the reaction SiF(CH3)3* → Si(CH3)3* + F* on Ir(111); r2SCAN+rVV10//rev-vdW-DF2 (remark: not checked against measurements); reaction energy (each species adsorbed separately) 0.52 eV
the aqueous conversion of [Sn(C2H8NO)(OH)(H2O)3]²⁺ (roughly square pyramidal, singlet, ligand bound by 1 alcohol OH, protonated at amine N and coordinated alcohol O) to [Sn(C2H7NO)(H2O)3]²⁺ (square pyramidal, singlet, ligand bound by 1 alcohol OH and 1 amine N, protonated at coordinated alcohol O), balanced by liquid water; ligand, in any protonation state: ethanolamine; ωB97M-V/SMD//B3LYP-D4 with no outer waters (remark: not checked against measurements); standard Gibbs energy change at 25 °C -5.0 kJ/mol
wurtzite Al0.75Sc0.25N doped with 8.33% La on the cation sites, (0001) film at 0% biaxial strain, one quasi-random Al32Sc12La4N48 cell; r2SCAN+rVV10; mean Bader charge of Al 2.49 e; mean Bader charge of La 1.79 e; mean Bader charge of Sc 1.88 e; mean Bader charge of N -2.28 e
HfZrO4 (space group Pc), C on O's site next to a vacancy of O, polar orthorhombic phase, Hf and Zr in alternate (001) planes, charge +2, on the O site with 2 Hf at 2.04 to 2.14 Å and 1 Zr at 2.17 Å and the O site with 2 Zr at 2.03 to 2.16 Å and 1 Hf at 2.13 Å; DFT-r2SCAN (remark: such values missed their lab check, which had only other elements); initial-state Zr 3d binding-energy shift from the perfect crystal (one atom 2.4 Å from the defect's centre) -0.27 eV; initial-state Zr 3d binding-energy shift from the perfect crystal (one atom 3.6 Å from the defect's centre) 0.35 eV; initial-state Zr 3d binding-energy shift from the perfect crystal (one atom 3.8 Å from the defect's centre) 0.28 eV
bare (0001) β-Si3N4, surface Si atom (bonded to 3 N, and to S of the adsorbate; 0.1 Å below the adsorbate-free surface's top heavy atom) beside reacted H2S (split into SH (on Si) and H (on N)), coverage 0.67 per nm²; HSE06 ΔSCF on r2SCAN+rVV10 geometries (remark: its lab check passed, but had no case like this; the surface is metastable, as it has a lower form; other products may be lower); core-level Si 2p3/2 binding energy (from the vacuum level of the adsorbate-free surface, calibrated to one measured line) 107.15 eV; core-level Si 2p3/2 binding-energy shift (relative to the substrate's own line) 0.34 eV
an intermediate of the gas-phase silylation PtCl2(CO)2 + SiH2Cl2 → Pt(SiHCl2)Cl(CO)2 + HCl, singlet, whose only reacting bonds are the old Pt-Cl and the new Pt-Si; ωB97X-D3(BJ); Cl-Si Mayer bond order (longer additional bond between the two reactants) 0.16; total Hirshfeld charge on the first reactant's atoms 0.08 e
(di-sec-butylamino)silane adsorbed on α-cristobalite SiO2(101) with 4.9 single silanols per nm², coverage 0.61 per nm², intact; r2SCAN+rVV10; net Bader charge on the adsorbate 0.08 e; vacuum level shift on adsorption -0.51 eV
amorphous InGaZnO4 cooled from the melt at 3 K/ps, O atom (bonded to 1 In and 2 Ga; 3.15 Å from the defect) at an O vacancy holding one H (charge +1; as H on metal; the missing O was bonded to 3 In; nearest metals In at 1.9 Å, In at 2.2 Å, In at 2.3 Å, Ga at 2.9 Å and Ga at 3.5 Å); DFT-r2SCAN (remark: not checked against measurements; a learned potential made the glass; without the cell's charged background, about 0.2 eV higher per unit of positive charge; with the core hole its sign may differ); initial-state O 1s binding-energy shift (relative to its element's mean in the defect-free film) -0.28 eV; initial-state O 1s binding-energy shift (relative to the same atom without the defect) 0.29 eV
gas-phase ion-pair formation e⁻ + Si(CH2tBu)(OMe)3 → Si(CH2tBu)(OMe)2⁺ + OCH3⁻ + e⁻; ωB97M-V//ωB97X-D3(BJ) (remark: not checked against measurements); thermochemical threshold energy at 0 K 9.32 eV
CH3C(CH3)NCCH2 adsorbed on the (111) facet of CoSi2 with Si as the terminating layer; RPBE//rev-vdW-DF2 (remark: the same calculation in rev-vdW-DF2 missed its lab check); formation energy (against CH4(g), NH3(g) and H2(g)) 6.53 eV
Mn substituting for Ru at the Σ3 (112)[1-10] symmetric tilt grain boundary in RuAl with the CsCl structure, one solute atom per 0.87 nm²; DFT-r2SCAN (remark: not checked against measurements; the host has moments that may be an artifact); segregation energy from a substitutional site in bulk RuAl (negative if bound) (most stable site) -0.29 eV
a vacancy of O at the 180° domain wall on (100) in polar orthorhombic (Pca21) Hf0.5Zr0.5O2, with the tetragonal pattern reversed and the polar layers in register, cations ordered in planes that alternate along c, charge +1, defect at (0.25, 0.75, 0.25) of the non-polar parent's cell, 3-fold O site, one defect per 51 Å² of wall; HSE06 on r2SCAN+rVV10 geometries (remark: not checked against measurements; the wall doesn't stay at some places; the wall slides freely from some places; uncorrected for its images' field, which can attract the wall); binding energy to the wall (positive if they attract) 0.580 eV
Rh(CO)* → Rh* + CO* on Rh(111) with 7.9 preadsorbed O atoms per nm², 1.01 nm² cell; RPBE//rev-vdW-DF2 (remark: this method puts whole depositions too far uphill; the layer rearranges into a higher form than its reference, and a lower one may exist; the search may have missed a lower arrangement of the layer); reaction energy (each species adsorbed separately) 0.12 eV
t-Hf0.5Zr0.5O2 (P42/nmc), clamped to the polar phase's (001) plane at -3% biaxial strain, in its own lowest orientation, one quasi-random Hf16Zr16O64 cell; r2SCAN+rVV10; volume per cation site 32.59 Å³; mean in-plane stress (positive if tensile) -9.2 GPa
a-GaZnO (Ga:Zn = 1:1), O atom (bonded to 2 Ga and 1 Zn; to 2 Ga and 2 Zn without the defect; 2.82 Å from the defect) at an O vacancy (charge 0; the missing O was bonded to 1 Ga and 3 Zn; nearest metals Zn at 1.5 Å, Ga at 1.7 Å, Zn at 1.8 Å, Zn at 2.5 Å and Ga at 3.3 Å); DFT-r2SCAN (remark: such values missed their lab check; a learned potential made the glass); quadrupole coupling C_Q of ¹⁷O 3.55 MHz; field-gradient asymmetry η 0.46
the Cu adatom on fcc Cu(210), ideal cut; DFT-r2SCAN (remark: not checked against measurements; this ideal face wouldn't be stable in equilibrium); Vineyard attempt frequency (across [001]) 25 THz; magnitude of the saddle's imaginary frequency (across [001]) 1.9 THz
cubic indium sesquioxide, chlorine substitutional on oxygen (Cl_O), charge +1, no free-carrier scattering, 1e20 defects/cm³; HSE06 (partly with r2SCAN force constants) + T-matrix and Boltzmann transport (remark: the same calculation in r2SCAN missed its lab check on dopants that give free carriers); mean phonon-defect scattering rate from the mass change alone (0.5 THz) 0.00042 ns⁻¹; mean phonon-defect scattering rate from the mass change alone (1 THz) 0.0064 ns⁻¹; mean phonon-defect scattering rate from the mass change alone (1.5 THz) 0.032 ns⁻¹; mean phonon-defect scattering rate from the mass change alone (2 THz) 0.10 ns⁻¹; mean phonon-defect scattering rate from the mass change alone (3 THz) 0.41 ns⁻¹; mean phonon-defect scattering rate from the mass change alone (4 THz) 0.52 ns⁻¹
isolated slab with 6 metal-atom layers built from bulk P21/c HfO2 in the (-111) orientation, bare, doped with 1 N for O and 1 F for O per 44 Å² cell, dopants in the second cation layer; r2SCAN on r2SCAN+rVV10 geometries (remark: not checked against measurements); solution energy (taking up HF and NH3 and giving off H2O) 1.645 eV per N; change on doping in the vacuum-level step (face near the dopants minus far face) 0.09 eV
MoO2Cl2 adsorbed on fluorinated rutile SnO2(110) with 4.7 terminal and 4.7 bridging F per nm², coverage 0.78 per nm², reacted: MoO2FCl2 (with F from the surface, on F and Sn); HSE06-D3//r2SCAN+rVV10 (remark: not checked against measurements; depends on the slab's thickness; other products may be lower); reactive adsorption energy from the gas (negative if exothermic) -0.82 eV
a-HfO2/a-SiO2 stack, Si atom (bonded to 4 O at 1.59 to 1.71 Å; 2.3 Å from the defect's centre; 1.8 Å into the amorphous SiO2 from the interface) at interstitial H (charge +1; 2.3 Å into the amorphous SiO2 from the interface) in a stack; PBEsol ΔSCF on HSE06 geometries (remark: atoms' shifts narrowly missed their lab check; one small model of the interface; includes a wider rearrangement of the stack; atoms move off their sites; the frozen core made Si's shifts 12% too large in test molecules); core-level Si 2p binding-energy shift (relative to the mean line inside the amorphous SiO2 without the defect) 0.34 eV; initial-state part of the Si 2p shift (relative to the mean line inside the amorphous SiO2 without the defect) 0.56 eV; final-state (screening) part of the Si 2p shift (relative to the mean line inside the amorphous SiO2 without the defect) -0.22 eV
AlN (wurtzite), Mg content 16.7% and Zr content 16.7% of cation sites, stress-free, one quasi-random Al32Mg8Zr8N48 cell, single domain; r2SCAN+rVV10 (remark: not checked against measurements); piezoelectric constant e33 2.37 C/m²; piezoelectric constant e31 -0.70 C/m²; piezoelectric constant e15 -0.31 C/m²; piezoelectric constant e31,f of a clamped film -1.93 C/m²
a-InGaZnO (In:Ga:Zn = 3:1:1), O atom (bonded to 3 In and 1 Ga; 3.37 Å from the defect) at an O vacancy (charge +2; the missing O was bonded to 2 In and 2 Zn; nearest metals Zn at 2.2 Å, In at 2.4 Å, In at 2.5 Å, Zn at 2.7 Å and Ga at 3.4 Å); LAK on r2SCAN geometries (remark: such values missed their lab check; a learned potential made the glass); quadrupole coupling C_Q of ¹⁷O -2.97 MHz
cleavage of the RuF3–H bond in gas-phase RuHF3; B2GP-PLYP-D3(BJ)//ωB97X-D3(BJ) (remark: not checked against measurements; a ground state's spin is unsure); bond dissociation energy at 0 K 2.23 eV
the gas-phase ion-pair formation e⁻ + Zr(SiCl3)Cl3 → ZrCl3⁺ + SiCl3⁻ + e⁻; PBE0-D3(BJ)//ωB97X-D3(BJ) (remark: not checked against measurements); thermochemical threshold energy at 0 K 7.44 eV